SrZrO₃ crystallized in a perovskite lattice, (110)-oriented film under +2% biaxial strain, Pnma phase, pseudocubic axes with a ≤ b by DFT-PBEsol (remark: the same calculation in PBEsol on the r2SCAN+rVV10 structure missed its lab check) => high-frequency dielectric constant along a 4.68, bb component of the electronic dielectric tensor 4.68, high-frequency dielectric constant along c 4.66
Al-substituted rutile TiO₂ (8-f.u. supercell, 2 Al_Ti, 1 oxygen vacancy), lowest-energy configuration found, (101) film strained 50% of the way to the RuO₂ lattice, space group P1, ideal rutile axes by DFT-PBEsol (remark: the same calculation in PBEsol on the r2SCAN+rVV10 structure missed its lab check) => high-frequency dielectric constant along a 5.57, bb component of the electronic dielectric tensor 5.51, high-frequency dielectric constant along c 6.48
TiO₂ (rutile), (111) film strained to 50% of the lattice mismatch with RhO₂, space group C2/m, ideal rutile axes with a ≤ b by DFT (LDA) (remark: the same calculation in PBEsol on the r2SCAN+rVV10 structure missed its lab check; its symmetry isn't settled) => high-frequency dielectric constant along a 7.50, bb component of the electronic dielectric tensor 7.50, high-frequency dielectric constant along c 8.81
8-formula-unit anatase TiO₂ cell containing 1 substitutional B_Ti and 1 interstitial H_i, lowest-energy configuration found, zero stress, space group P1, axes of the ideal anatase cell with a ≤ b by DFT (LDA) (remark: the same calculation in PBEsol on the r2SCAN+rVV10 structure missed its lab check) => high-frequency dielectric constant along a 6.06, bb component of the electronic dielectric tensor 6.39, high-frequency dielectric constant along c 5.58
rutile TiO2 with 1 Sc for Ti and 1 Ta for Ti in 16 formula units, lowest arrangement found, stress-free, space group Fmm2, the ideal rutile cell's axes a ≤ b by DFT (LDA) (remark: the same calculation in PBEsol on the r2SCAN+rVV10 structure missed its lab check) => high-frequency dielectric constant along a 7.11, bb component of the electronic dielectric tensor 7.11, high-frequency dielectric constant along c 8.38
perovskite SrTiO₃:Zr (1 Zr_Ti per 4 f.u.), P1 phase, (001) film, biaxial strain of +2%, a ≤ b in pseudocubic notation by DFT-PBEsol (remark: the same calculation in PBEsol on the r2SCAN+rVV10 structure missed its lab check; for one orientation of the dopants) => high-frequency dielectric constant along a 5.33, bb component of the electronic dielectric tensor 5.32, high-frequency dielectric constant along c 5.51
Al-substituted rutile TiO₂ (8-f.u. supercell, 2 Al_Ti, 1 oxygen vacancy), most energetically favorable configuration examined, (101) film epitaxially constrained to the IrO₂ lattice, symmetry P1, ideal rutile parent-cell axes by PBEsol on r2SCAN+rVV10 geometries (remark: this method missed its lab check) => high-frequency dielectric constant along a 5.65, bb component of the electronic dielectric tensor 5.52, high-frequency dielectric constant along c 6.52
rutile TiO2, (001) film clamped to the lattice of MoO2, space group I-4, the ideal rutile cell's axes a ≤ b by DFT-PBEsol (remark: the same calculation in PBEsol on the r2SCAN+rVV10 structure missed its lab check) => high-frequency dielectric constant along a 5.80, bb component of the electronic dielectric tensor 5.80, high-frequency dielectric constant along c 7.86
Nb/N co-doped CaTiO₃ perovskite (1 Nb replacing Ti and 1 N replacing O per 8 f.u.), lowest-energy configuration found, zero stress, space group P1, pseudocubic axes with a ≤ b ≤ c by PBEsol on r2SCAN+rVV10 geometries (remark: this method missed its lab check) => high-frequency dielectric constant along a 6.20, bb component of the electronic dielectric tensor 6.21, high-frequency dielectric constant along c 6.47
Al/Ta co-substituted anatase TiO₂ with 2 Al and 2 Ta on the Ti sublattice per 8 f.u., lowest-energy configuration found, zero stress, space group C222, axes of the ideal anatase cell with a ≤ b by DFT-PBEsol (remark: the same calculation in PBEsol on the r2SCAN+rVV10 structure missed its lab check) => high-frequency dielectric constant along a 5.46, bb component of the electronic dielectric tensor 5.46, high-frequency dielectric constant along c 5.19
(110) superlattice composed of the perovskites SrTiO₃ and BaZrO₃, alternating 2 and 2 cation layers, zero stress, space group P2, pseudocubic axes with a ≤ b by DFT (LDA) (remark: the same calculation in PBEsol on the r2SCAN+rVV10 structure missed its lab check) => high-frequency dielectric constant along a 5.40, bb component of the electronic dielectric tensor 5.44, high-frequency dielectric constant along c 5.06
perovskite SrTiO3, (110) film clamped to the lattice of SrNbO3, space group Cc, pseudocubic axes a ≤ b by PBEsol on r2SCAN+rVV10 geometries (remark: this method missed its lab check) => high-frequency dielectric constant along a 5.86, bb component of the electronic dielectric tensor 5.86, high-frequency dielectric constant along c 5.51
CaSnO₃ crystallized in a perovskite lattice, SG Pnma, σ_ij = 0, pseudocubic a ≤ b ≤ c by r2SCAN+rVV10 (remark: not checked against measurements; from finite fields, so perhaps 2-3% low) => high-frequency dielectric constant along a 3.85, bb component of the electronic dielectric tensor 3.83, high-frequency dielectric constant along c 3.83
Ga/Cl co-substituted anatase TiO₂ with 1 Ga on the Ti sublattice and 1 Cl on the O sublattice per 8 f.u., lowest-energy configuration found, zero stress, space group P1, axes of the ideal anatase cell with a ≤ b by DFT-PBEsol (remark: the same calculation in PBEsol on the r2SCAN+rVV10 structure missed its lab check) => high-frequency dielectric constant along a 5.91, bb component of the electronic dielectric tensor 5.21, high-frequency dielectric constant along c 5.52
a (110) superlattice of rutile TiO2 and ZrO2, 3 and 1 cation planes in turn, stress-free, space group Pm, the ideal rutile cell's axes a ≤ b by PBEsol on r2SCAN+rVV10 geometries (remark: this method missed its lab check; the rutile cell can't hold a distortion that may lower it; functionals give different space groups) => high-frequency dielectric constant along a 6.13, bb component of the electronic dielectric tensor 6.13, high-frequency dielectric constant along c 7.40
perovskite SrTiO₃:Cd (1 Cd_Sr per 4 f.u.), stress-free, space group P1, pseudocubic axes a ≤ b ≤ c by DFT-PBEsol (remark: the same calculation in PBEsol on the r2SCAN+rVV10 structure missed its lab check) => high-frequency dielectric constant along a 6.38, bb component of the electronic dielectric tensor 6.59, high-frequency dielectric constant along c 6.30
rutile-phase TiO₂ with 1 substitutional Si on the Ti sublattice per 8-formula-unit supercell, (110)-oriented film, in-plane lattice fixed to that of MoO₂, space group Cm (No. 8), axes as in undistorted rutile, chosen so that a ≤ b by PBEsol on r2SCAN+rVV10 geometries (remark: this method missed its lab check; for one orientation of the dopants) => high-frequency dielectric constant along a 5.99, bb component of the electronic dielectric tensor 5.99, high-frequency dielectric constant along c 7.65
TiO₂ (rutile), (110) film biaxially strained by 0%, space group P42/mnm, indexed on the ideal rutile cell with a ≤ b by DFT (LDA) (remark: the same calculation in PBEsol on the r2SCAN+rVV10 structure missed its lab check) => high-frequency dielectric constant along a 7.44, bb component of the electronic dielectric tensor 7.44, high-frequency dielectric constant along c 8.87
Ruddlesden–Popper (RP) compound Ba₂HfO₄, (001) film, +2% epitaxial strain, I4/mmm phase, ideal RP cell axes, a ≤ b by PBEsol on r2SCAN+rVV10 geometries (remark: this method missed its lab check; functionals give different space groups) => high-frequency dielectric constant along a 4.36, bb component of the electronic dielectric tensor 4.36, high-frequency dielectric constant along c 4.53
La/Al co-doped SrTiO₃ perovskite (4 La replacing Sr and 4 Al replacing Ti per 8 f.u.), stress-free SQS, single configuration, sp. gr. Cc, pseudocubic c ≥ b ≥ a by PBEsol on r2SCAN+rVV10 geometries (remark: this method missed its lab check) => high-frequency dielectric constant along a 5.27, bb component of the electronic dielectric tensor 5.35, high-frequency dielectric constant along c 5.35
perovskite (SrTiO₃)_8 cell with 1 O missing and Ga occupying 2 of the Ti positions, min-energy config. found, stress = 0, SG Pm, axes a_pc ≤ b_pc ≤ c_pc by DFT-PBEsol (remark: the same calculation in PBEsol on the r2SCAN+rVV10 structure missed its lab check; its symmetry isn't settled) => high-frequency dielectric constant along a 5.67, bb component of the electronic dielectric tensor 5.70, high-frequency dielectric constant along c 5.65
TiO₂ in the rutile structure with Ti partially replaced by La and Ta (1 and 1, respectively, in 8 formula units), minimum-energy configuration among those examined, no residual stress, sp. gr. P1, rutile parent-cell axes (a ≤ b) by DFT-PBEsol (remark: the same calculation in PBEsol on the r2SCAN+rVV10 structure missed its lab check; the rutile cell is partly reconstructed) => high-frequency dielectric constant along a 5.12, bb component of the electronic dielectric tensor 5.19, high-frequency dielectric constant along c 6.31
TiO₂ (rutile), (100) film strained 25% of the way to the lattice of SnO2, space group Pnn2, the ideal rutile cell's axes by PBEsol on r2SCAN+rVV10 geometries (remark: this method missed its lab check) => high-frequency dielectric constant along a 7.41, bb component of the electronic dielectric tensor 7.61, high-frequency dielectric constant along c 8.69
MgO (rock salt), epitaxial (001) film, -2% in-plane biaxial strain, I4/mmm symmetry, axes a_pc ≤ b_pc by DFT (LDA) (remark: the same calculation in PBEsol on the r2SCAN+rVV10 structure missed its lab check) => high-frequency dielectric constant along a 3.05, bb component of the electronic dielectric tensor 3.05, high-frequency dielectric constant along c 3.13